{"formula": "the reaction CH3C(CH3)NH* → CH3C(CH3)N* + H* on Mo(321)", "xc": "harmonic transition-state theory on r2SCAN+rVV10//rev-vdW-DF2", "remark": "the same calculation in rev-vdW-DF2 missed its lab check on barriers", "log10 of the forward rate coefficient in s⁻¹ at 200 °C": 5.5, "log10 of the forward rate coefficient in s⁻¹ at 300 °C": 6.8, "log10 of the forward rate coefficient in s⁻¹ at 400 °C": 7.8, "log10 of the reverse rate constant in s⁻¹ at 300 °C, per site at unit coverages": -1.3, "log10 of the reaction probability per incident gas molecule at 300 °C": 0.0}
{"formula": "dissociation step *CH3C(C)CHC(C)CH3 → *CH3C(C)CHCCH3 + *C on the (0001) facet of Ru", "xc": "harmonic transition-state theory on rev-vdW-DF2", "remark": "this method missed its lab check on barriers", "log10 of the forward rate coefficient in s⁻¹ at 200 °C": -4.0, "log10 of the forward rate coefficient in s⁻¹ at 300 °C": -1.0, "log10 of the forward rate coefficient in s⁻¹ at 400 °C": 1.1, "log10 of the reverse rate constant in s⁻¹ at 300 °C, per site at unit coverages": 2.7}